## Mg2SiO4 (space group I-42d, No. 122)
HSE06+BSE results
binding energy of the lowest zero-momentum exciton: 0.784 eV
first bright exciton energy EX: 5.655 eV
RI at 589 nm (incl. excitons): 1.714
observed: Mg2SiO4 (forsterite): refractive index 1.67 (at 589 nm, single value for birefringent crystal)

## SrPd2Pt2Ag (space group Imm2, No. 44)
PET-OMAD-S (machine-learned potential) results
transverse wave speed cT in a polycrystalline solid: 2.061 km/s
Debye temperature (elastic): 263.0 K

## Sc2Mn2Ni3Rh (space group Fmmm)
SevenNet-l3i5 (machine-learned potential) results
remark: without LO-TO splitting
top zone-centre optical mode: 294 cm-1

## ZnCd2C3N6 (space group C2/m, No. 12), +2% (010) biaxial strain
r2SCAN+D3(BJ)-ATM results
V/N: 12 A^3/atom

## TiTaAl2 (space group Cmmm, No. 65)
r2SCAN results
DOS within ~0.2 eV of EF: 0.548 states/eV per atom
⟨vF⟩: 4.866 10⁵ m/s
intraband plasma frequency ωp (isotropic average): 5.272 eV
direction-averaged resistivity scaling figure of merit (ρ0λ): 10.12 10⁻¹⁶ Ω m²

## MgCdZnO3 (space group P3m1, No. 156)
PBEsol results
heat of formation: -1.7 eV per atom

## LaCo2Ga (space group R-3m)
MACE-MPA-0 (machine-learned potential) results
remark: doubtful: it relaxed to a cell whose proportions differ from the given one's by over 8%
heat of formation: -0.3 eV per atom

## delafossite CuAlO2 (space group R-3m, No. 166), -3% (11-20) biaxial strain
PBEsol results
lowest q = 0 optical phonon frequency ν_opt (minus sign if imaginary): 141.8 cm-1
isotropic average of the lattice thermal conductivity tensor at 300 K: 66.92 W/m·K
κ_lat ⊥ c at 300 K: 63.91 W/m·K
κph ∥ c at 300 K: 72.95 W/m·K
mean phonon thermal conductivity κph at 300 K, excluding phonon-isotope scattering: 68.11 W/m·K
observed: unstrained CuAlO2 (delafossite, R-3m): thermal conductivity 3.5 W/(m K) (298 K, bulk material), thermal conductivity 3.5 W/(m K) (298 K)

## SnGe2SiSe8 (space group P-4, No. 81)
LMBJ results
calculated smallest direct gap: 2.110 eV

## LiInSe2 (space group R-3m)
LAK results
heat of formation: -0.9 eV per atom

## Li5PS (space group P4/mmm, No. 123)
rev-vdW-DF2 results
remark: without LO-TO splitting
top zone-centre optical mode: 479 cm-1

## RhAsSe (space group P213, No. 198), -1.5% (111) biaxial strain
PBEsol results
lowest q = 0 optical phonon frequency ν_opt (minus sign if imaginary): 124.1 cm-1
average high-frequency dielectric constant: 20.83
directionally averaged long-wavelength refractive index: 4.564

## NaLi2WO3F3 (space group R3, No. 146)
HSE06 results
calculated bandgap: 6.3 eV

## scheelite-type HfSiO4 (space group I41/a, No. 88)
HSE12s results
calculated smallest direct gap: 7.127 eV

## TlInCl2F4 (space group C2/m, No. 12)
r2SCAN results
CBM effective mass: 0.56 m_0

## GdLaN2 (space group R-3m, No. 166)
PBEsol results
net magnetization: 1.7 μB/atom

## Ti2GaGe3 (space group Amm2, No. 38), (001) plane strained biaxially by +2.4%, remaining dimensions unchanged
r2SCAN results
lowest q = 0 optical phonon frequency ν_opt (minus sign if imaginary): 92.95 cm-1

## PdPt3Ag2S6 (space group C2/m, No. 12)
r2SCAN results
Γ-point frequency of the computational cell's topmost phonon branch: 357.7 cm-1
energy relative to the composition-weighted average of Pd2AgS3 and Pt2AgS3 in their P-3m1 forms: -4.525 meV atom⁻¹

## MgIr2Ga (space group Fm-3m, No. 225)
HSE12 results
calculated bandgap: 0.0 eV

## BaAu (space group P63/mmc, No. 194)
LDA results
DOS within ~0.2 eV of EF: 0.608 states/eV per atom
⟨vF⟩: 5.060 10⁵ m/s

## Zn2Sb2O7 (space group C2/m, No. 12)
PBEsol results
V/N: 14 A^3/atom

## LaPt2Au (space group P4/mmm, No. 123)
PET-OMAD-S (machine-learned potential) results
compression modulus: 138 GPa

## Sc2InGaN4 (space group Amm2, No. 38), uniaxial [100] strain of -1.2%
PBEsol results
V/N: 14 A^3/atom

## Ti3Bi (space group P63/mmc, No. 194)
SCAN results
remark: doubtful: it includes the strain energy of another functional's geometry
heat of formation: -0.2 eV per atom